Simulation summary

We ran r²SCAN on HSE06 geometries on the W_Zr defect in monoclinic ZrO2 (space group P2_1/c) (charge 0, spin 1, about C1 symmetry, nucleus: Zr with 7 O at 2.06 to 2.26 Å, 3.45 Å from the atom with the most spin) (remark: hardly checked against measurements for such a metal; the isotropic part lacks core polarization; in a test radical the isotropic part was over 25% off the all-electron value) and found that its anisotropic component (A∥ − A_iso)/2 of the ⁹¹Zr hyperfine tensor is -0.33 MHz.